Simulation summary

HSE06 run on TaS2 (tantalum disulfide) [No. 42] finished: maximum absolute site-projected moment within Ta spheres = 0.36 μ_B
r2SCAN run on Th2Ga [No. 140] finished: (ρλ)_max (worst transport axis) = 16.4 ×10⁻¹⁶ Ω m²
r²SCAN+U run on Ag2MnF8 [No. 164] finished: in-plane electron effective mass m*ab = 7.0 m0, me* along c = 0.40 m0
r²SCAN+rVV10 run on C10H9NO4 [No. 2] finished: elastic tensor component C24 = -16.5 GPa, elastic tensor component C25 = -6.9 GPa, elastic tensor component C26 = 12.9 GPa, elastic tensor component C34 = -8.0 GPa, elastic tensor component C35 = -3.2 GPa, elastic tensor component C36 = 3.1 GPa
r²SCAN+rVV10 run on CaErInCl6 [P-31c] finished: atomic volume = 30.5 Å^3/atom
r2SCAN run on Mo2Ni8Pd [No. 12] finished: (ρλ)_max (worst transport axis) = 17.2 ×10⁻¹⁶ Ω m², current spin polarisation P = -1 %
r²SCAN+rVV10 run on Ba2Np3Se8 [No. 12] finished: electron m* (∥ b) = 22 m0
r2SCAN run on Y6MgIn [No. 123] finished: ε2^inter(0.5 eV) = 52, ε2^inter(0.75 eV) = 42, ε2^inter(1 eV) = 34, ε2^inter(1.25 eV) = 28, ε2^inter(1.5 eV) = 24, ε2^inter(2 eV) = 13
r²SCAN+rVV10 run on Ba2BeNpSe5 [No. 36] finished: atomic volume = 28.4 Å^3/atom
r²SCAN+rVV10 run on Ta2NiTe5 [No. 63] finished: ε2^inter(0.5 eV) = 11, ε2^inter(0.75 eV) = 10, ε2^inter(1 eV) = 15, ε2^inter(1.25 eV) = 16, ε2^inter(1.5 eV) = 14, ε2^inter(2 eV) = 12
r2SCAN run on Ir2Ga9 [Pc] finished: ε2^inter(3 eV) = 26, ε2^inter(5 eV) = 11
r2SCAN run on C49 HfSi2 [Cmcm] finished: volume-normalized absorption cross section of a small nanosphere in water (400–700 nm) = 9.8 μm²/μm³, volume-normalized absorption cross section of a small nanosphere in water (700–1350 nm) = 4.2 μm²/μm³
r2SCAN run on Ba2GdO4 [No. 139] finished: average spin moment per Gd atom including induced moments = 5.99 μ_B
r²SCAN+rVV10 run on YSbAt6 [No. 5] finished: Vzz at the Y nucleus = -0.26 ×10²¹ V/m², quadrupole asymmetry parameter for yttrium = 0.97, Vzz at the Sb nucleus = -1.50 ×10²¹ V/m², quadrupole asymmetry parameter for antimony = 0.33, size of the Sb NMR quadrupolar coupling CQ = 19.7 MHz, highest pure quadrupole resonance frequency of antimony = 5.78 MHz
r2SCAN run on Ni3AuO [No. 221] finished: Fermi-level density of states g(EF) in the presence of SOC = 0.59 per eV per atom
r²SCAN+rVV10 run on HgAlCl4 [P-1] finished: average volume of mercury atoms by Bader partitioning = 25.8 Å3, average volume of aluminum atoms by Bader partitioning = 4.5 Å3, average volume of chlorine atoms by Bader partitioning = 31.9 Å3
r²SCAN+U run on Na4MnTeO6 [C2] finished: m*h,b = 20 m0, m* of holes at 4° from the a-axis = 22 m0
r2SCAN run on Mg5ZnSn4 [P4/mmm] finished: (ρλ)_max (worst transport axis) = 9.57 ×10⁻¹⁶ Ω m²
r2SCAN run on Mg6Rh2Ag [No. 136] finished: density of states at the Fermi energy = 0.41 per eV per atom
r2SCAN run on CaVSeO6 [No. 163] finished: size of the V NMR quadrupolar coupling CQ = 9.37 MHz, highest pure quadrupole resonance frequency of vanadium = 1.98 MHz, Vzz at the Se nucleus = -1.20 ×10²¹ V/m², quadrupole asymmetry parameter for selenium = 0.75, Vzz at the O nucleus = 12.5 ×10²¹ V/m², quadrupole asymmetry parameter for oxygen = 0.35
r2SCAN run on Ho2SbO2 [No. 139] finished: average volume of holmium atoms by Bader partitioning = 14.8 Å3, average volume of antimony atoms by Bader partitioning = 41.4 Å3, average volume of oxygen atoms by Bader partitioning = 12.4 Å3
r²SCAN+rVV10 shifted to the HSE06 gap run on Rb3ScBi2 [No. 72] finished: refractive index extrapolated to infinite wavelength = 2.62, optical permittivity ε_opt = 6.86, index of refraction at 589 nm = 3.28, Δn(λ → ∞) = 0.220, Δn(589 nm) = 0.343, threshold energy for direct absorption of 1 per micrometer = 1.56 eV
r²SCAN+rVV10 run on Sc2TiTe4 [No. 12] finished: atomic volume = 27.6 Å^3/atom
r2SCAN run on BaSr11 [P4/mmm] finished: number of 5p electrons per barium atom in filled states = 6.0, normalized first moment of the occupied Ba 5p projected density of states about EF = -14.75 eV
r2SCAN run on hcp lithium finished: optical reflectivity R at 450 nm = 93 %, optical reflectivity R at 550 nm = 93 %, optical reflectivity R at 633 nm = 92 %, optical reflectivity R at 650 nm = 92 %
r2SCAN run on CrTi3Se6 [R-3] finished: shortest Ti–Se distance = 2.55 Å, shortest Cr–Se distance = 2.58 Å
r2SCAN run on GaCr2Se4 [Fd-3m] finished: lightness in the CIE L*a*b* color space = 62, a* coordinate in CIELAB color space = -5, b* (CIELAB color) = 4, CIELAB chroma C* = 7
r2SCAN run on FeRu2Ir9 [No. 123] finished: shear modulus G = 220 GPa, Young's modulus (Y) = 544 GPa, negative ratio of transverse to axial strain = 0.24, ρ_calc = 19.7 g/cm³, bulk modulus of elasticity = 345 GPa, universal anisotropy index (5G_V/GR + KV/KR − 6) = 0.22
r²SCAN+U run on Ba2MnPtO6 [No. 164] finished: number of 5p electrons per barium atom in filled states = 5.9, normalized first moment of the occupied Ba 5p projected density of states about the VBM = -11.37 eV, number of 3d electrons per manganese atom in filled states = 4.8, normalized first moment of the occupied Mn 3d projected density of states about the VBM = -3.92 eV, number of 5d electrons per platinum atom in filled states = 7.6, normalized first moment of the occupied Pt 5d projected density of states about the VBM = -3.72 eV
r2SCAN run on YGe2 [Cmmm] finished: dNN(Ge–Ge) = 2.50 Å, shortest Y–Ge distance = 2.99 Å
r²SCAN+rVV10 run on BaAl2Se4 [No. 87] finished: energy above the hull (EAH) = 61 meV/atom, cohesive energy = 4.39 eV/atom, ρ_calc = 4.33 g/cm³; vs experiment: BaAl2Se4 (P4/nnc): density = 4.18 g/cm³ (directly measured density)
HSE06 run on TaMnRuGe [No. 216] finished: theoretical Eg = 0.63 eV